According to DFT-PBEsol, Mg-substituted Pbca ZrO₂ (antipolar orthorhombic), Mg/(all cations) = 3.12%, compensating O vacancy site fraction = 1.56% (coherent with the (001) plane of the polar phase at 0% biaxial strain, in its own most stable orientation, one SQS supercell (Zr₃₁MgO₆₃)) (remark: not checked against measurements) has a shortest edge length of the pseudo-cubic unit cell of 5.029 Å, an intermediate pseudo-cubic cell parameter of 5.049 Å and a long-axis lattice parameter of the pseudocubic cell of 5.248 Å.

At the DFT-PBEsol level, antipolar orthorhombic (Pbca) Hf0.5Zr0.5O2 with La on 6.25% of the cation sites, Ge on 3.12% of the cation sites and compensating vacancies on 1.56% of the O sites (stress-free, one quasi-random Zr15Hf14La2GeO63 cell) (remark: not checked against measurements) shows a shortest edge length of the pseudo-cubic unit cell of 5.035 Å, an intermediate pseudo-cubic cell parameter of 5.094 Å and a long-axis lattice parameter of the pseudocubic cell of 5.242 Å.

According to r²SCAN+rVV10, tetragonal (P42/nmc) ZrO2 with La on 6.25% of the cation sites and compensating vacancies on 1.56% of the O sites (clamped to the polar phase's (001) plane at 0% biaxial strain, in its own lowest orientation, one quasi-random Zr30La2O63 cell) (remark: not checked against measurements) has a shortest edge length of the pseudo-cubic unit cell of 5.087 Å, an intermediate pseudo-cubic cell parameter of 5.117 Å and a long-axis lattice parameter of the pseudocubic cell of 5.300 Å.

At the DFT (LDA) level, Pca2₁ ZrO₂ with 3.12% Ba on cation sites, compensated by vacancies on 1.56% of O sites (coherent with the (001) plane of the polar phase at -3% biaxial strain, in its own most stable orientation, one SQS supercell (Zr₃₁BaO₆₃)) (remark: not checked against measurements) shows a shortest edge length of the pseudo-cubic unit cell of 4.867 Å, an intermediate pseudo-cubic cell parameter of 5.075 Å and a long-axis lattice parameter of the pseudocubic cell of 5.290 Å.

At the DFT-PBEsol level, t-phase (P42/nmc) ZrO₂ with Si dopants on 12.5% of cation sites filling adjacent cation planes in turn, planes normal to b in the polar phase (relaxed lattice, Zr₂₈Si₄O₆₄ simulation cell) (remark: not checked against measurements) shows a shortest edge length of the pseudo-cubic unit cell of 4.985 Å, an intermediate pseudo-cubic cell parameter of 5.086 Å and a long-axis lattice parameter of the pseudocubic cell of 5.098 Å.

At the DFT-r2SCAN level, (Al, V) co-doped monoclinic ZrO₂ (P21/c) with 6.25% Al and 6.25% V on the cation sites (fully relaxed Zr₂₈Al₂V₂O₆₄ supercell, one special quasi-random structure) (remark: not checked against measurements) shows a shortest edge length of the pseudo-cubic unit cell of 5.122 Å, an intermediate pseudo-cubic cell parameter of 5.139 Å and a long-axis lattice parameter of the pseudocubic cell of 5.362 Å.

At the DFT-PBEsol level, Pca2₁ HfO₂ with 3.12% Mg on cation sites, compensated by vacancies on 1.56% of O sites (coherent with the (001) plane of the polar phase at -3% biaxial strain, in its own most stable orientation, one SQS supercell (Hf₃₁MgO₆₃)) (remark: not checked against measurements) shows a shortest edge length of the pseudo-cubic unit cell of 4.865 Å, an intermediate pseudo-cubic cell parameter of 5.064 Å and a long-axis lattice parameter of the pseudocubic cell of 5.281 Å.

According to r²SCAN+rVV10, ZrO₂ in the tetragonal P42/nmc phase with 37.5% tin substitution on the cation sublattice (fully relaxed Zr₂₀Sn₁₂O₆₄ supercell, one special quasi-random structure) (remark: not checked against measurements) has a shortest edge length of the pseudo-cubic unit cell of 5.070 Å, an intermediate pseudo-cubic cell parameter of 5.079 Å and a long-axis lattice parameter of the pseudocubic cell of 5.343 Å.